MACE-MPA-0 (machine-learned potential) run on GaIn3PSb3 (space group Pmm2), neutral gallium-on-antimony antisite (Ga(Sb)) (site 2 of 3), 32-atom supercell, referenced to the pure elements finished: formation energy = 0.65 eV
DFT-r2SCAN run on lithium orthogermanate (Li4GeO4) (space group Cmcm), neutral germanium vacancy (V(Ge)), 36-atom supercell, referenced to the pure elements (remark: doubtful: it includes the strain energy of another functional's geometry) finished: formation energy = 12.37 eV
DFT-r2SCAN run on Hf3O8Zr (space group Amm2), neutral oxygen vacancy (V(O)) (site 1 of 6), 24-atom supercell, referenced to the pure elements (remark: doubtful: it includes the strain energy of another functional's geometry) finished: formation energy = 6.40 eV
DFT-PBEsol run on HfO8Zr3 (space group Pmm2), neutral oxygen vacancy (V(O)) (site 2 of 6), 24-atom supercell, referenced to the pure elements finished: formation energy = 5.98 eV